Calculated properties

At the r²SCAN level, a Zn atom (neighbours O at 1.95, 2.01 and 2.04 Å; H at 1.59 Å; nearest metal Zn at 2.71 Å; 1.59 Å from the defect) at interstitial H (charge -1; as H on metal; nearest metals Zn at 1.6 Å, Zn at 2.0 Å, In at 2.7 Å, Ga at 2.8 Å and Zn at 3.1 Å) in non-crystalline InGaZnO₄ formed by cooling at 270 kelvin per picosecond (remark: not checked against measurements; a learned potential made the glass; usually not the lowest form at this charge; includes a lasting rearrangement of the glass; without the cell's charged background, about 0.2 eV higher per unit of positive charge; with the core hole its sign may differ) shows an initial-state Zn 1s binding-energy shift (relative to its element's mean in the defect-free film) of 0.26 eV and an initial-state Zn 1s binding-energy shift (relative to the same atom without the defect) of 0.37 eV.